PBEsol on r2SCAN geometries gives the recoil ejection of OH from the surface of reconstructed amorphous Al2O3 with OH (1.11 nm² cell, 0 K, initial velocity along the outward normal given to the whole OH unit, which is anchored by 1 O-Al bond and whose O sits 0.41 Å below the top atom) (remark: not checked against measurements; a learned potential made the glass) an energy to remove a neutral OH fragment to infinity without any relaxation of 6.48 eV.

HSE06 on r2SCAN geometries predicts that the recoil ejection of OSiF2(OH) from the surface of α-cristobalite SiO2(101) slab with F coverage 4.9 nm⁻² and 3.7 nm⁻² of additional HF (1.63 nm² cell, 0 K, initial velocity along the outward normal given to the whole OSiF2(OH) unit, which is anchored by 1 O-Si bond and whose O sits 2.60 Å below the top atom) (remark: not checked against measurements) has an energy to remove a neutral OSiF2(OH) fragment to infinity without any relaxation of 6.68 eV.

r2SCAN+rVV10 on r2SCAN geometries gives the recoil ejection of F from the surface of (100)-oriented molybdenum with 1.3 × 10¹⁴ fluorine atoms/cm² added to its bare surface (outermost F atom with 2 F-Mo bonds to the surface, recoil along the outward surface normal, 0.79 nm² cell, 0 K) (remark: the same calculation in r2SCAN missed its lab check on differences between elements' cohesive energies) a neutral F removal energy at frozen geometry of 5.57 eV.

r2SCAN+rVV10 on r2SCAN geometries predicts that the recoil ejection of Hf from the surface of bare monoclinic HfO2(-111) (kick 25° from the outward normal at a random open azimuth to the Hf atom, which has 6 Hf-O bonds to the surface and lies 0.91 Å below the highest atom, 1.31 nm² cell at 0 K) (remark: not checked against measurements) has a neutral Hf removal energy at frozen geometry of 24.94 eV.

HSE06 on r2SCAN geometries gives the recoil ejection of Ga from the surface of uncovered GaN(10-10) substrate (Ga recoil perpendicular to and away from the surface, site 0.82 Å below the outermost atom, 4 Ga–N surface bonds, cell area 0.99 nm², 0 K) (remark: not checked against measurements) a neutral Ga removal energy at frozen geometry of 10.87 eV.

r2SCAN+rVV10 on r2SCAN geometries gives the recoil ejection of Ga from the surface of reconstructed amorphous InGaZnO4 with OH (Ga recoil perpendicular to and away from the surface, site 1.74 Å below the outermost atom, 4 Ga–O surface bonds, cell area 1.16 nm², 0 K) (remark: not checked against measurements; a learned potential made the glass) a neutral Ga removal energy at frozen geometry of 11.73 eV.

r²SCAN predicts that the recoil ejection of SiHO from the surface of 2×1 reconstructed Si0.5Ge0.5(100) surface, each dimer atom bearing one H, with O added at a density of 3.3 per square nanometre (outward-normal kick to the whole SiHO group incl. shared ligands, 1 Si-Ge, 1 Si-O and 1 O-Si bonds to the surface, Si 1.36 Å below the highest atom, 1.22 nm² cell, 0 K) (remark: not checked against measurements) has an energy to remove a neutral SiHO fragment to infinity without any relaxation of 9.68 eV.

r2SCAN+rVV10 on r2SCAN geometries gives the recoil ejection of F from the surface of (100)-oriented aluminum with 18.9 × 10¹⁴ fluorine atoms/cm² added to its bare surface (F knocked outward at 0° to the surface normal, starting 0.01 Å below the highest atom, 1 F-Al bond to the substrate, 1.27 nm² supercell at 0 K) (remark: the same calculation in r2SCAN missed its lab check on differences between elements' cohesive energies) a neutral F removal energy at frozen geometry of 7.25 eV.